{"formula": "a free-standing (101) film of 6 cation layers cut from anatase (I41/amd) TiO2", "case": "2×1 cell, bare, doped with 2 Sc for Ti and 1 O vacancy per 39 Å² cell, dopants in the outermost cation layer", "xc": "r2SCAN+rVV10", "remark": "not checked against measurements", "solution energy (taking up bixbyite Sc2O3 and giving off rutile TiO2) [eV per Sc]": 0.879, "doping-induced shift of the dopant-side vacuum level relative to the far-side vacuum level [eV]": -0.65}
{"formula": "diamond cubic Si", "sg": "Fd-3m", "case": "Au on Si's site next to interstitial Mn, in its lowest form at each charge", "xc": "r2SCAN meta-GGA", "lowest eigenvalue of the elastic dipole tensor in charge state 0 (positive for lattice expansion) [eV]": 0.9, "middle principal value of the elastic dipole tensor P_ij at q = 0 (positive = expands the crystal) [eV]": 7.5, "highest principal component of the elastic dipole tensor, P_max (charge state 0, positive for expansion of the host) [eV]": 9.6}
{"formula": "MgO(100) (clean surface)", "case": "surface Mg atom (bonded to 3 O, and to C of the adsorbate; 0.5 Å above the adsorbate-free surface's top heavy atom) beside the adsorbed product of the step AlMe3 → AlMe2* + Me*, surface coverage 0.71 nm⁻²", "xc": "r2SCAN on r2SCAN+rVV10 geometries", "remark": "the product may have lower forms", "Q_Bader of Mg (ground state) [e]": 1.66, "Bader atomic charge q(Mg) in the core-hole final state, hole charge counted [e]": 2.15}
{"formula": "diamond (110) face with all other surface sites capped by H atoms", "case": "reaction H(g) + CH3* → CH2* + H2(g) (abstraction by a radical) at a surface C atom, H on an adjacent C, 1.07 nm² surface cell", "xc": "r2SCAN+rVV10", "difference in zero-point energy between the transition state and the adsorbed state [eV]": -0.11, "zero-point energy correction to the transition-state energy relative to the separated reactants [eV]": -0.05, "zero-point energy correction to the adsorption energy before reaction [eV]": 0.06, "ΔZPE of reaction (separated reactants → separated products) [eV]": -0.10}
{"formula": "BAs", "sg": "F-43m", "case": "in uniaxial strain normal to (111), lateral lattice held", "xc": "DFT (PBEsol)", "true tensile stress at 16.5% strain [GPa]": 28.8, "true tensile stress at 18% strain [GPa]": 27.6}
{"formula": "reaction Ru(hfac)2(CO)2(g) + 12 O3(g) + 5 H2(g) → Ru(s) + 6 CO2(g) + 6 CO(g) + 12 O2(g) + 12 HF(g)", "case": "hfac: hexafluoroacetylacetonate", "xc": "ωB97M-V with measured sublimation enthalpies", "remark": "this method missed its lab check", "reaction enthalpy at 298 K [eV]": -50.14}
{"formula": "t-ZrO2 (101) slab in vacuum (P42/nmc, 6 cation layers)", "case": "clean slab co-doped (1 Nb_Zr, 1 N_O) per 45 Å² cell, dopants in the outermost cation layer, indexed on a 3.6 × 3.6 × 5.2 Å cell", "xc": "r2SCAN+rVV10", "remark": "not checked against measurements", "nearest Nb–N separation [angstrom]": 1.95, "mean Δ(bond vector) far from dopants [angstrom]": 0.01}
{"formula": "BeSe", "sg": "F-43m", "case": "under uniaxial tension along [110], all other stress components relaxed", "xc": "r2SCAN meta-GGA", "relative change in volume ΔV/V_0 under 15% tensile strain [%]": 7.6, "relative change in volume ΔV/V_0 under 17.5% tensile strain [%]": 8.7, "relative change in volume ΔV/V_0 under 20% tensile strain [%]": 9.7, "relative change in volume ΔV/V_0 under 22.5% tensile strain [%]": 10.7, "relative change in volume ΔV/V_0 under 25% tensile strain [%]": 11.7, "relative change in volume ΔV/V_0 under 27.5% tensile strain [%]": 12.5}
{"formula": "2H-AlN", "case": "pair made of a substitutional germanium impurity at the aluminum site and a nitrogen vacancy, charge -1, spin 1/2, about Cs symmetry, nucleus: Al with 4 N at 1.86 to 1.90 Å, 5.27 Å from the atom with the most spin, mean of 2 alike", "xc": "HSE06 hybrid DFT", "remark": "this charge is never the stable one; rough, as it's sensitive to the k-mesh; the isotropic part lacks core polarization", "smallest-magnitude principal component of A(²⁷Al) [MHz]": 13.2, "aluminum-27 A-tensor principal value ranked second by magnitude [MHz]": 13.3, "largest-magnitude principal value of the ²⁷Al hyperfine tensor [MHz]": 17.9}
{"formula": "GaF3(01-12) slab at its fivefold-coordinated site", "case": "ligand transfer F* + AlCl(CH3)2 → Cl* + AlF(CH3)2, which hands Cl to a top Ga atom (originally bonded to 5 F; already with 1 Cl in place of as many F), cell area 2.01 nm²", "xc": "r2SCAN+rVV10", "remark": "not checked against measurements; other bonds change too; the ligand ends on another atom", "reaction energy from the separated reactants to the separated products [eV]": -0.59}
{"formula": "low-cristobalite SiO2(101) with 4.9 single silanol groups per square nanometre", "case": "reaction O-SbCl2* + H2O + H2O → O-SbCl(OH)* + HCl + H2O (co-reactant's ligand exchange; following O-H* + SbCl3 → O-SbCl2* + HCl; the grafted Sb is bonded to one O of the surface), surface supercell of 1.63 nm²", "xc": "rev-vdW-DF2//r2SCAN+rVV10", "remark": "r2SCAN+rVV10 missed its lab check on barriers; the saddle may be that of another motion", "activation energy with respect to the adsorbed reactant [eV]": 0.64, "apparent barrier referenced to separated reactants [eV]": -0.58, "reverse reaction barrier measured from an intermediate [eV]": 0.45, "E_a,overall incl. desorption (largest energy increase from any state to a later one) [eV]": 1.77}
{"formula": "3C-SiC", "sg": "F-43m", "case": "vacancy of C next to interstitial H, 3C polytype, charge +3, nearly C3v symmetry, atom: the defect's H, with 2 Si as neighbours", "xc": "r2SCAN meta-GGA", "remark": "the H fills the vacancy", "highest single-atom vibrational wavenumber with all other atoms frozen [cm^-1]": 850, "Einstein-oscillator wavenumber ν̃_E for one atom vibrating along its second-stiffest axis in an otherwise rigid lattice [cm^-1]": 672, "Einstein-oscillator wavenumber ν̃_E for one atom vibrating along its axis of smallest force constant in an otherwise rigid lattice [cm^-1]": 623}
{"formula": "manganese interstitial in methylated silica glass (SiCOH) with two methyls per three silicon atoms", "case": "in charge state +2, E_F = (E_VBM + E_CBM)/2, averaged over the most favourable site per cell", "xc": "r2SCAN+rVV10 on r2SCAN geometries", "remark": "not checked against measurements; the glass is a bond-switching model", "formation energy in the Mn-rich limit (bulk Mn reference) [eV]": 2.37, "insertion energy relative to an isolated Mn atom [eV]": -1.08}
{"formula": "HfB2", "sg": "P6/mmm", "case": "interstitial O, under 1 bar of O2, if no compound forms", "xc": "RPBE on rescaled r2SCAN geometries", "remark": "not checked against measurements", "log10 of the oxygen solubility (atoms per host atom) at 100 °C": -36.5, "log10 of the oxygen solubility (atoms per host atom) at 400 °C": -22.5, "log10 of the oxygen solubility (atoms per host atom) at 800 °C": -16.0}
{"formula": "(10-10) surface of GaN, capped with one OH per top-layer Ga and one H per top-layer N, after uptake of 8.1 HCl per nm²", "case": "reaction HCl(g) → HCl(surface, split or whole), cell area 0.99 nm²", "xc": "HSE06//r2SCAN+rVV10", "remark": "not checked against measurements; a rebuilt layer, which a real surface needn't reach", "avg. reaction energy, zero to current coverage [eV]": -0.89, "mean energy of reaction for raising the coverage from 6.1 per nm² to this value [eV]": -0.88}
{"formula": "beta-Ga2O3", "case": "pair made of a substitutional magnesium impurity at the gallium site and a gallium vacancy, on Ga bonded to 4 O at 1.84 Å on average and Ga bonded to 4 O at 1.84 Å on average, magnetization 2 μB per cell at charge +2 and 1 μB per cell at charge +1", "xc": "HSE06 + one-dimensional multiphonon theory", "remark": "the same atoms are lower as another defect; from an extrapolated curve; other routes probably dominate; such values missed their lab check badly, and real capture can be far faster", "direct NMP electron capture cross section, 300 K, charge state +2 [cm²]": 1.1e-22, "direct NMP electron capture cross section, 150 K, charge state +2 [cm²]": 3.2e-24, "direct NMP electron capture cross section, 450 K, charge state +2 [cm²]": 3.4e-21, "electron capture coefficient C_n at 300 K by direct multiphonon capture, initial charge state +2 [cm³/s]": 2.4e-15, "local Arrhenius activation energy of the electron-capture cross-section σ_n at about 300 K, trap charge +2 before capture [eV]": 0.20}
{"formula": "monoclinic HfO2", "case": "pair made of a substitutional niobium impurity at the hafnium site and an oxygen vacancy, charge -2, spin 1/2, on the O site with 4 Hf at a mean 2.20 Å, about C1 symmetry, nucleus: Hf with 6 O at 2.01 to 2.31 Å, 3.1 Å from the atom with the most spin", "xc": "HSE06 hybrid DFT", "remark": "hardly checked against measurements for such a metal; the isotropic part lacks core polarization", "¹⁷⁷Hf principal hyperfine coupling constant (smallest in magnitude) [MHz]": -17.6, "¹⁷⁷Hf A-tensor eigenvalue of intermediate magnitude [MHz]": -19.4, "¹⁷⁷Hf principal hyperfine coupling constant (largest in magnitude) [MHz]": -19.9}
{"formula": "cubic CeO2", "case": "interstitial iron atom, chemical potentials referenced to the elemental phases", "xc": "HSE06 hybrid DFT", "remark": "a lower state may be missing; an unsure finite-size correction; a hybrid suits this metal reservoir poorly; not checked against measurements", "defect formation energy at the valence band maximum (q = +6) [eV]": -7.33}
{"formula": "wurtzite GaN with 8.33% Ca and 4.17% Nb on the cation sublattice", "case": "zero stress, one Ga42Ca4Nb2N48 special quasirandom structure (SQS)", "xc": "r2SCAN+rVV10", "mean Bader charge on Ga atoms [e]": 1.65, "mean Bader charge on Ca atoms [e]": 1.45, "mean Bader charge on Nb atoms [e]": 2.35, "mean Bader charge on N atoms [e]": -1.67}
{"formula": "gas-phase reaction RuCl2(CO)3 + HCOOH → Ru(HCOO)Cl(CO)3 + HCl", "xc": "ωB97X-D3(BJ)", "Ru–Cl bond distance (reacting bond, first reactant) [angstrom]": 2.31, "Mayer bond order (MBO) of the reactive Ru–Cl bond in the first reactant": 0.95, "net charge on the Ru atom in reactant 1 by Hirshfeld partitioning [e]": 0.39, "reacting H-O bond distance in reactant 2 [angstrom]": 0.97, "Mayer bond index for the H-O bond that reacts in the second reactant": 0.95}
{"formula": "amorphous InGaZnO4 surface with 6.9 OH groups per square nanometer", "case": "reaction OH* + aniline → NHPh* + H2O (surface group's replacement), simulation cell of area 1.16 nm²", "xc": "HSE06-D3(BJ)//r2SCAN+rVV10", "remark": "one patch of a glass that a learned potential made", "calculated initial band gap E_g of the thin slab with its surface states [eV]": 3.00, "position of the slab's highest filled level on the vacuum scale prior to the reaction step [eV]": -6.69, "pre-reaction slab LUMO (vs. vacuum) [eV]": -3.68}
{"formula": "hydroxyl-covered (0001) face of alpha-Al2O3 with 15.3 bridged OH groups/nm²", "case": "band of the twist of CH2 bonded to two C (mixed with the rock of CH3 bonded to C; one mode per cell) at the reacting site after the step O-H* + Ru(EtCp)2 → O-Ru(EtCp)* + EtCpH, simulation cell of 1.4 nm²", "xc": "r2SCAN+rVV10", "remark": "not checked against measurements; the product may have lower forms", "out-of-plane IR intensity per cell [km/mol]": 0.1}
{"formula": "reaction CH3CHCH2* → CH2CHCH2* + H* on Si-terminated IrSi(011) (axes b < a < c) precovered with 15.3 Si per nm²", "case": "A = 1.57 nm²", "xc": "rev-vdW-DF2", "remark": "this method missed its lab check on clean surfaces' barriers; the surface itself rearranges; the barrier may be too high, as the path starts above the reactants' lowest state; the layer is metastable", "forward barrier E_a,fwd, referenced to the adsorbed reactant [eV]": 1.63}
{"formula": "β-Si3N4 (0001) with surface densities of 6.0 F and 6.0 NH per square nanometre", "case": "recoil ejection of H from the surface, kick 50° from the outward normal at a random open azimuth to the H atom, which has 1 H-N bond to the surface and lies 0.45 Å below the highest atom, 1.50 nm² cell at 0 K, one trajectory after a recoil of 7.674 eV", "xc": "r2SCAN molecular dynamics", "outward z-displacement of H at time 2.5 fs [angstrom]": 0.52, "outward z-displacement of H at time 14.07 fs [angstrom]": 1.00, "outward z-displacement of H at time 23.62 fs [angstrom]": 1.52, "outward z-displacement of H at time 29.57 fs [angstrom]": 2.03, "outward z-displacement of H at time 34.5 fs [angstrom]": 2.53, "outward z-displacement of H at time 39.26 fs [angstrom]": 3.03}
{"formula": "Al2Cu", "sg": "I4/mcm", "case": "suspended (101)-oriented film, 1.12 nm in thickness,, atomic layers: 18, termination: Al on Cu (both surfaces), as-cut outer layer spacing: 0.34 Å, adsorbate: Cl (ordered, top surface), coverage: 4.3 atoms/nm², temperature: 300 K, current direction: [010]", "xc": "RPBE on rescaled r2SCAN geometries", "remark": "not checked against measurements", "width-normalized ballistic conductance at ΔE_F = -0.2 eV [G₀/nm]": 8.55, "width-normalized ballistic conductance at ΔE_F = -0.1 eV [G₀/nm]": 7.81, "width-normalized ballistic conductance at ΔE_F = +0.1 eV [G₀/nm]": 7.22, "width-normalized ballistic conductance at ΔE_F = +0.2 eV [G₀/nm]": 7.31}
{"formula": "S diffusion along the Σ17 (410)[001] symmetric tilt grain boundary in fcc Cu", "xc": "DFT (PBEsol)", "remark": "the same calculation in r2SCAN missed its lab check", "migration energy of the substitutional sulfur–copper vacancy complex along [001] [eV]": 0.84, "migration energy of the substitutional sulfur–copper vacancy complex along [1-40] [eV]": 1.37, "S interstitial(cy) migration barrier along [001] [eV]": 0.47}
{"formula": "Al-doped layered hexagonal ZnO with charge-compensating cation vacancies (Al on 4.17%, vacancies on 2.08% of cation sites), layers held flat", "case": "zero stress, one Zn45Al2O48 special quasirandom structure (SQS)", "xc": "r2SCAN+rVV10", "remark": "the same calculation in HSE06 missed its lab check", "calculated electronic band gap (counting any defect levels) [eV]": 1.39}
{"formula": "amorphous In2O3 (a-In2O3)", "case": "In atom (with a share of the trapped electrons; neighbours O at 2.07, 2.11, 2.26 and 2.28 Å; nearest metal In at 3.14 Å; 1.95 Å from the defect) at an O vacancy (charge 0; the missing O was bonded to 4 In; nearest metals In at 2.0 Å, In at 2.2 Å, In at 2.5 Å, In at 2.5 Å and In at 3.4 Å)", "xc": "r2SCAN ΔSCF", "remark": "not checked against measurements; a learned potential made the glass; it may ionize in a larger cell", "In 3d chemical shift in binding energy, referenced to the average of all In sites in the defect-free film [eV]": -0.62}
{"formula": "Hf", "sg": "P63/mmc", "case": "Pd migration by the interstitial mechanism", "xc": "r2SCAN meta-GGA", "remark": "not checked against measurements", "dissolution energy of Pd at the rate-limiting saddle point (reference: bulk palladium) [eV]": 1.80}
{"formula": "amorphous In-Ga-Zn oxide (In:Ga:Zn = 2:1:1)", "case": "O atom (bonded to 1 In, 2 Ga and 1 Zn; to 2 Ga and 1 Zn without the defect; 3.09 Å from the defect) at interstitial H (charge +1; as a hydroxyl; nearest metals Ga at 2.4 Å, Ga at 2.6 Å, Ga at 2.8 Å, In at 3.1 Å and Zn at 3.1 Å)", "xc": "r2SCAN meta-GGA", "remark": "not checked against measurements; a learned potential made the glass; without the cell's charged background, about 0.2 eV higher per unit of positive charge; with the core hole its sign may differ", "O 1s binding energy shift in the initial-state approximation, relative to the O mean in the pristine film [eV]": 0.93, "change in the atom's initial-state O 1s binding energy on introducing the defect [eV]": 0.17}
{"formula": "CH2C(CH2)N on Ni/Si-terminated NiSi(111) at an initial Ni adatom coverage of 2.6 × 10¹⁴ cm⁻²", "case": "A = 1.16 nm²", "xc": "r2SCAN+rVV10//rev-vdW-DF2", "remark": "the same calculation in rev-vdW-DF2 missed its lab check on clean surfaces; the surface itself rearranges", "adsorption energy penalty vs. the clean surface (positive = weaker binding) [eV]": 0.95}
{"formula": "O vacancy near the interface of SiO2 on Si-strained Si0.5Ge0.5(001)", "case": "site with bonds to 2 Si in the amorphous SiO2 layer, 5.6 Å from interface 1, E_F at the top of the Si0.5Ge0.5 valence band, with respect to O2 molecules", "xc": "r2SCAN meta-GGA", "remark": "one site in one model; not checked against measurements", "defect formation energy in charge state 0 [eV]": 5.96}